DFT results

At the r2SCAN+rVV10 level, orthorhombic Ni₂Si(001) on top of tetragonal MgF₂(100) (remark: this method failed a lab check: work of separation) shows a work of separation (WoS) of 0.473 J/m².

According to r2SCAN+rVV10 with HSE06 band edges, the trigonal InSiTe₃(0001)/hexagonal SrIn₂P₂(0001) heterojunction has a valence band step from SrIn₂P₂ to InSiTe₃ of -0.518 eV and a conduction band step from SrIn₂P₂ to InSiTe₃ of -0.647 eV.